DFT results

Task: estimate the PBEsol result for a neutral Ge vacancy (site 1 of 3) in Ge5C (space group I-4m2) (30-atom cell).
Answer: DOS within ~0.4 eV of E$_F$ 0.147 states/eV per atom

Q: What does r²SCAN give for W$_\text{Ta}$ in tetragonal TaNb$_3$CN$_3$ (space group P4mm) (sublattice concentration 1/4)?
A: The DOS within ~0.4 eV of E$_F$ is 0.391 states/eV per atom.

Task: estimate the GFN1-xTB (tight binding) result for Sb$_\text{Se}$ (next to 3 Nb) in trigonal NbWS$_2$Se$_2$ (space group P3m1) (sublattice concentration 1/8).
Answer: DOS within ~0.4 eV of E$_F$ 0.554 states/eV per atom

Q: What does LAK give for Nb2Cd3P4 (space group P-43m)?
A: The DOS within ~0.4 eV of E$_F$ is 0.557 states/eV per atom.

Task: estimate the SCAN result for orthorhombic Hf$_5$ScFeSb$_2$ (hafnium scandium iron antimonide) (space group Amm2).
Answer: DOS within ~0.4 eV of E$_F$ 0.646 states/eV per atom and formation energy referenced to the P$\bar{6}$2m phases of Sc$_6$FeSb$_2$ and Hf$_6$FeSb$_2$ 27.04 meV per atom

Q: What does PBEsol give for a neutral O vacancy (2-fold site) in PbVO3 (space group P4mm) (30-atom cell)?
A: The DOS within ~0.4 eV of E$_F$ is 0.408 states/eV per atom, the degree of spin polarisation around E$_F$ is 87.50 %, the total magnetization of the cell is 6 Bohr magnetons and the highest spin moment of any atom is 0.739 Bohr magnetons.

Task: estimate the PBEsol result for Ca2Ni5Zn5 (space group P-3m1).
Answer: DOS within ~0.4 eV of E$_F$ 0.609 states/eV per atom

Q: What does r2SCAN+SOC give for neutral V$_\text{Pt}$ in rhombohedral Pt-Ag-Cu compound PtAgCu$_3$ (space group R3m) (supercell of 35 atoms)?
A: The DOS within ~0.4 eV of E$_F$ is 0.356 states/eV per atom.